r2SCAN gives tetragonal Rb₂NiSe₃ (space group I4/mmm) a largest atomic magnetic moment of 0.90 Bohr magnetons, a saturation magnetization of 0.00 T, a magnitude of the spin polarisation of the Fermi-level density of states of 0.00 % and an energy change from FM to the most stable non-FM ordering of -5 meV per magnetic atom.
HSE06 gives triclinic Ca₄Pd₃RhF₁₆ (space group P1̄) a total magnetic moment per atom of 0.0 Bohr magnetons per atom.
DD-r2SCANH with spin-orbit coupling gives orthorhombic CsBaBi (space group Pnma) a calculated energy gap of 1.5 eV.
r2SCAN+rVV10 gives CsIn4Bi3 (space group P-3m1) a mass density of 6.49 g/cc, a decomposition energy ΔEd (compound minus competing phases) of 90 meV per atom, a crystal binding energy relative to isolated atoms of 2.51 eV per atom and an electronic density of states at the Fermi level N(EF) of 0.23 per eV per atom.
r2SCAN+rVV10 gives hexagonal GaSn₄Sb (space group P6₃mc) a shear modulus μ of 27 GPa and a tensile modulus of 68 GPa.
r2SCAN gives cubic MgCo₂Ga (space group Fm3̄m) a ΔEf of 0.0 eV per atom.
r2SCAN gives Au2InSn2Si3 (space group P3m1) a volume of 24 Å3/atom.
PBEsol gives cubic TiTaMn₂ (space group Fm3̄m) a bulk elastic modulus of 228 GPa.
diffusion Monte Carlo on cohesion (with LDA's fixed nodes) gives cubic Na₆BaI₈ (space group Fm3̄m) a DMC cohesive energy of 2.93 eV per atom.
r2SCAN predicts that Ba3Os5O15 (space group P4/mbm) has a volume of 13 Å3/atom.
HSE06 predicts that FeScGaIrO6 (space group P31m) has a calculated energy gap of 1.8 eV.
r2SCAN predicts that hexagonal Cr₂Ga₂C (space group P6₃/mmc) has a mass density of 6.76 g/cc, a decomposition energy ΔEd (compound minus competing phases) of 30 meV per atom, a crystal binding energy relative to isolated atoms of 4.12 eV per atom and an electronic density of states at the Fermi level N(EF) of 0.50 per eV per atom.